{"formula": "MgCrF6", "sg": "P312", "case": "(11-20)-oriented surface, 7.2 Å film", "xc": "r2SCAN", "E_vac − E_CBM [eV]": 8.47}
{"formula": "ZrVS4", "sg": "Pc", "case": "(010)-oriented surface, 6.0 Å film", "xc": "r2SCAN", "E_vac − E_CBM [eV]": 5.49}
{"formula": "Sb2Te5", "case": "neutral Sb-on-Te antisite defect (4-fold site) in a sheet, 35-atom cell", "xc": "r2SCAN", "E_vac − E_CBM [eV]": 5.05}
{"formula": "Ag2Cu3F8", "sg": "C2/m", "case": "(110) surface, 15.3 Å film", "xc": "r2SCAN", "remark": "doubtful: the cells may differ in a second way, such as a distortion that only some of them made, so their differences needn't come from the stated change", "E_vac − E_CBM [eV]": 5.78}